DFT results

1. In$_{2}$BiTe(110) surface (space group No. 63), slab thickness = 9.1 Å: r2SCAN (remark: doubtful) work function φ 4.43 eV
2. Ta4NbW (space group P4/mmm), (101) surface, 9.3 Å film: TM N(E) within ~0.2 eV of E$_{F}$ 1.154 states/eV per atom
3. ScZnGe (space group No. 194), Sb replacing Ge (Sb$_\text{Ge}$), site fraction 1/12: PBEsol N(E) within ~0.4 eV of E$_{F}$ 0.275 states/eV per atom
4. Sc$_{3}$Ru$_{2}$Cu (space group No. 123): SevenNet-0 (machine-learned potential) cell volume per atom 16.9 Å3/atom